| Compound | System | Method | Remark | Energy of a shear domain wall (Frenkel-Kontorova model) [eV/nm] | Energy of a tensile domain wall (Frenkel-Kontorova model) [eV/nm] | Width of a tensile domain wall (Frenkel-Kontorova model) [nm] |
|---|---|---|---|---|---|---|
| WSSe bilayer undergoing AbA BcB → AbA CaC interlayer sliding, layers S-W-Se (lower) and Se-W-S (upper) counted from the bottom | at -4% biaxial strain, sites lettered from the bottom, anions in capitals | r2SCAN+rVV10 | not checked against measurements | 0.939 | 1.480 | 8.84 |